Calculated properties

We ran HSE06 on r2SCAN geometries on an In atom (bonded to 5 O at 2.06 to 2.18 Å) in amorphous In-Ga oxide (In:Ga = 1:5) (defect-free, quenched sample 3) (remark: such values missed their lab check, which had only other elements; a learned potential made the glass) and found that its ¹¹⁵In quadrupole coupling C_Q (eQV_zz/h) is 268 MHz.
When the band of the Hf-O stretch of O bonded to Hf and Zn (mixed with the motion of the slab's own bonds; one mode per cell) at the reacting site after the step Hf-O-H* + ZnEt2 → Hf-O-ZnEt* + C2H6 (earlier: HfCl4 binds at O-H and loses Cl as HCl, then H2O replaces the grafted group's Cl with OH, releasing HCl (three times)) on low-cristobalite SiO2(101) (single-silanol coverage: 4.9 nm⁻²) (1.6 nm² cell) is calculated with DFT-PBEsol (remark: another conformer than in r2SCAN+rVV10; the product may have lower forms), the mean length of the bonds involved in the stretch is 1.983 Å.